First-principles data

* Zn$_2$SSe (#156), neutral V$_{Zn}$ center (site 1 of 6), 36-atom supercell, referenced to the pure elements: PET-OMat-S (machine-learned potential) formation energy 2.87 eV
* D019 Ir$_3$W(0001) slab, 6.6 Å thick film: GGA-PBEsol electronic density of states near the Fermi level (within about 0.2 eV) 0.647 states/eV per atom
* TiSiC$_2$(11$\bar{2}$0) slab (#156), 4.8 Å thick film: r2SCAN meta-GGA E$_{vac}$ − E$_{CBM}$ 4.11 eV
* Mo$_2$STe$_3$ (#156), neutral V$_{S}$ center, calculated in a cell of 24 atoms: rVV10 average outward breathing displacement of the defect's nearest neighbours 0.025 Å, maximum atomic displacement in the host lattice 0.145 Å
* RuNi$_2$Si$_3$ (ruthenium nickel silicide) (#115): GGA-PBEsol mean atomic volume 13.2 Å³ per atom
* zinc-blende TiC (F-43m), (110) surface, 10.0 Å film: GGA-PBE (remark: doubtful: it includes the strain energy of another functional's geometry) surface energy γ 1.89 J/m2; vs experiment: TiC (Fm-3m): mean surface energy = 1.19 J/m² (polycrystal)
* HfSeTe (#8), two-dimensional structure, 1-layer: PBE+D3(BJ) electronic density of states near the Fermi level (within about 0.2 eV) 0.191 states/eV per atom
* Hg$_3$MgSO$_3$ (#156): GGA-PBEsol mean atomic volume 18.3 Å³ per atom
* CaZn$_2$As$_2$ (calcium zinc arsenide) (#164), (11$\bar{2}$0) slab, 4.2 Å thick film: GGA-PBE theoretical bandgap energy 1.50 eV
* α-cristobalite SiO2 (P43212), (100) surface, 7.6 Å film: DFT-LDA ionization potential 8.35 eV; vs experiment: SiO2 (amorphous): ionisation energy = 9.4 eV
* CsRbTiF$_6$ (cesium rubidium titanium fluoride) (#156): HSE06 hybrid DFT theoretical bandgap energy 7.14 eV
* GaInPAs (#156), Cd$_{In}$ center (next to 3 As and 1 P), site fraction 1/8: GGA-PBEsol energy of substitution 0.57 eV